silicon (001)-2x1 passivated with chlorine except at the sites involved, reaction SiH2Br2(g) → SiH2Br* + Br* (dissociative adsorption) at the two atoms of one dimer (bare Si and bare Si), slab area 2.36 nm² per cell
functional: transition-state theory on HSE06-D3(BJ)//r2SCAN+rVV10
remark: r2SCAN+rVV10 missed its lab check on barriers
log10 of the rate of crossing the barrier in s⁻¹ (from the gas at 1 Torr, per free site, 1000 °C): 4.1
log10 of the rate constant of crossing the barrier in s⁻¹ (from the adsorbed state, 400 °C): 11.5
log10 of the rate constant of crossing the barrier in s⁻¹ (from the adsorbed state, 600 °C): 11.6
log10 of the rate constant of crossing the barrier in s⁻¹ (from the adsorbed state, 800 °C): 11.7
log10 of the rate constant of crossing the barrier in s⁻¹ (from the adsorbed state, 1000 °C): 11.8

polar orthorhombic (Pca21) Hf0.5Zr0.5O2 with uncompensated vacancies on 1.56% of the O sites, (001) film at -2% biaxial strain, one quasi-random Hf16Zr16O63 cell, uniform polarization reversal through the tetragonal structure
functional: r2SCAN+rVV10
volume per cation site (at the transition state): 32.60 Å³
calculated band gap (at the transition state): 1.66 eV

gas-phase reaction RuO4 → RuO3 + O
functional: rev-vdW-DF2//PBE0-D3(BJ)
remark: not checked against measurements
reaction enthalpy at 298 K: 485.2 kJ/mol

bare copper(111), reaction C6H13S* + H2O → HexSH + OH* at a full inhibitor layer of hexanethiol (bound by HexSH → C6H13S* + ½ H2; 6.1 per nm²), simulation cell cross-section 1.48 nm²
functional: r2SCAN+rVV10
remark: this method missed its lab check on layers' densities and losses
reaction energy (from the separated reactants to the adsorbed products): 1.18 eV
reaction energy (from the separated reactants to the separated products): 1.88 eV
desorption energy of the gaseous product: 0.71 eV

monoclinic (P21/c) HfO2 with P on 12.5% of the cation sites and compensating vacancies on 3.12% of the cation sites, stress-free, one quasi-random Hf27P4O64 cell
functional: DFT (r2SCAN)
remark: not checked against measurements
shortest edge of the pseudocubic cell: 5.123 Å
middle edge of the pseudocubic cell: 5.135 Å
longest edge of the pseudocubic cell: 5.318 Å

a-SiO2 with an OH site density of 4.1 sites/nm², reaction OH* + phenol → OPh* + H2O, simulation cell cross-section 1.45 nm²
functional: rev-vdW-DF2//r2SCAN+rVV10
remark: r2SCAN+rVV10 missed its lab check on barriers; one patch of a glass that a learned potential made; the adsorbed and transition states count from slightly different forms of the surface; the slab has a lower form
activation barrier (from the adsorbed state): 1.45 eV

Al adatom on bare TiN(100)
functional: transition-state theory on rev-vdW-DF2 with r2SCAN+rVV10's prefactor
remark: the same calculation in r2SCAN+rVV10 missed its lab check on barriers
rate per path of hopping in the easiest direction (25 °C): 1700 s⁻¹
rate per path of hopping in the easiest direction (100 °C): 130000 s⁻¹
rate per path of hopping in the easiest direction (250 °C): 1.8e+07 s⁻¹
rate per path of hopping in the easiest direction (400 °C): 2.8e+08 s⁻¹

a-InGaZnO (In:Ga:Zn = 3:1:1), O atom (of those within 4 Å) whose 1s level changes most at an O vacancy (charge +2)
functional: r2SCAN ΔSCF
remark: not checked against measurements; a learned potential made the glass; some sites aren't minima in HSE06; some sites include a lasting rearrangement of the glass
scatter (1σ) of the core-level O 1s binding-energy shift (over 16 sites): 0.39 eV

bare Ru(0001) vs. methylated amorphous SiO2 standing in for SiOCH, σ(Si-CH3) = 2.8 nm⁻², σ(OH) = 1.4 nm⁻², initial uptake of bis(ethylcyclopentadienyl)ruthenium after the inhibitor hexafluoroacetylacetone (enol) (100 Pa; a full layer wherever it stays), at 10 Pa precursor
functional: transition-state theory on optB88-vdW//r2SCAN+rVV10 (no better than guessing on published processes)
remark: r2SCAN+rVV10 missed its lab check on sticking probabilities; first steps on ideal surfaces, not a film's selectivity; one patch of a glass that a learned potential made; the slab may have a lower form; this approach missed its lab check on selectivity; uptake on Ru(0001) is rough; uptake on SiOCH may be too high
log10 of the uptake rate on Ru(0001) over that on SiOCH (250 °C): 10.4
log10 of the uptake rate on Ru(0001) over that on SiOCH (350 °C): 7.9

clean (110) surface of RuAl, surface Ru atom (bonded to 6 Al and 4 Ru, and to Ga of the adsorbate; level with the adsorbate-free surface's top heavy atom) beside reacted GaCl3 (split into ClGa (on Ru) and 2 × Cl (on Al and Ru)), surface coverage 1.00 nm⁻²
functional: RPBE ΔSCF on r2SCAN+rVV10 geometries
remark: its lab check passed, but had no case like this; other products may be lower
core-level Ru 3d5/2 binding-energy shift (relative to the substrate's own line): 0.00 eV

antipolar Pbca HfO2 with a cation-site Si fraction of 3.12% and an uncompensated O-site vacancy fraction of 1.56%, cell and ions relaxed to zero stress, single Hf31SiO63 SQS cell
functional: r2SCAN+rVV10
volume per cation site: 32.93 Å³

wurtzite InN in P63mc, interstitial Mg
functional: DD-RSH-CAM + a hydrogenic model with r2SCAN's band mass
remark: an unsure finite-size correction; a lower state may be missing; this method missed its lab check
transition level above valence band (+2/+1): 0.66 eV
transition level below conduction band (+2/+1): 0.02 eV
transition level above valence band (+1/0): 0.68 eV
transition level below conduction band (+1/0): 0.00 eV

substitutional nitrogen impurity (N_O) in an amorphous oxide of In and Zn in the atomic ratio 2:1, O site with Zn–O = 2.09 Å and In–O = 2.15, 2.17, 2.21 Å before defect formation
functional: DD-PBE0
remark: a learned potential made the glass; not checked against measurements, and a related check on crystals missed; a single hole may be bound too weakly; one site in one model
effective correlation energy U: -0.38 eV

β-Si3N4 in P63/m, P on Si's site next to interstitial O, charge -1, Cs symmetry
functional: PBEsol at r2SCAN's lattice
bond length O-P (at the defect): 1.503 Å

the reaction COH* → CO* + H* on Ru(10-11)
functional: rev-vdW-DF2
remark: not checked against measurements
reaction energy (each species adsorbed separately): -0.59 eV

product complex of the gas-phase reaction Hf(CH3O)(MeCp)2(CH3) + SiH3OH → Hf(OSiH3)(MeCp)2(CH3) + CH3OH, singlet; second reactant: a molecular model of a lone silanol, in its smallest model; surface modeled: silica
functional: r2SCAN-D4//ωB97X-D3(BJ)
remark: not checked against measurements
enthalpy at 298 K relative to the separated reactants: -52.6 kJ/mol

gas-phase dissociation HfCpCl2⁻ → HfCpCl⁻ + Cl
functional: ωB97M-V//ωB97X-D3(BJ)
remark: not checked against measurements; a ground state's spin is unsure
dissociation energy at 0 K: 5.28 eV

amorphous InGaZnO4 of low density (5.24 g/cm³), O atom (bonded to 2 In and 2 Zn at 1.98 to 2.36 Å), defect-free, quenched sample 3
functional: HSE06 on r2SCAN geometries
remark: such values missed their lab check; a learned potential made the glass; the sign means little, as η is near 1
quadrupole coupling C_Q of ¹⁷O: 2.56 MHz

Sn-doped polar orthorhombic (Pca2_1) HfO2 with Sn on 6.25% of the cation sites and uncompensated vacancies on 1.56% of the O sites, no applied stress, one quasirandom Hf30Sn2O63 supercell, single-domain homogeneous reversal, Pbcm-mediated, O crossing from one side of the cation planes to the other
functional: DFT (r2SCAN)
remark: the same calculation in r2SCAN+rVV10 missed its lab check; real films switch at far lower fields
intrinsic coercive field from the path's steepest slope (forward): 16.5 MV/cm
intrinsic coercive field from the path's steepest slope (backward): 17.7 MV/cm

single ruthenium adatom on W(110) whose surface layer is a quarter Ta
functional: transition-state theory on r2SCAN+rVV10
remark: not checked against measurements; the added element's arrangement is assumed
rate per path of hopping in the easiest direction (25 °C): 9e-09 s⁻¹
rate per path of hopping in the easiest direction (100 °C): 0.00011 s⁻¹
rate per path of hopping in the easiest direction (250 °C): 5.2 s⁻¹
rate per path of hopping in the easiest direction (400 °C): 2000 s⁻¹

surface reaction CCHC_ads → CHC_ads + C_ads over Ir(111)
functional: r2SCAN+rVV10//rev-vdW-DF2
remark: the same calculation in rev-vdW-DF2 missed its lab check
activation barrier from the adsorbed reactant: 1.22 eV

non-crystalline In-Ga oxide of metal composition In:Ga = 3:1, In atom (bonded to 6 O at 2.10 to 2.24 Å), quenched structure 3, no defects
functional: DFT (r2SCAN)
remark: such values missed their lab check, which had only other elements; a learned potential made the glass; the sign means little, as η is near 1
quadrupole coupling C_Q of ¹¹⁵In: 121 MHz
field-gradient asymmetry η: 0.94

Σ41 (540)[001] symmetric tilt grain boundary in CsCl-type IrAl
functional: DFT (r2SCAN)
remark: a lower structure may exist; may depend on the cell's size
radius of the largest interstitial hole, to the nearest nucleus: 2.21 Å

an isolated pair of neutral Sc and Ga atoms, lowest electronic state found, relative to the separate atoms
functional: scalar-relativistic LDA
remark: not checked against measurements
interaction energy (0.2 Å apart): 11835.9 eV
interaction energy (0.25 Å apart): 7197.5 eV
interaction energy (0.3 Å apart): 4646.0 eV
interaction energy (0.35 Å apart): 3170.2 eV
interaction energy (0.4 Å apart): 2264.6 eV
interaction energy (0.45 Å apart): 1634.6 eV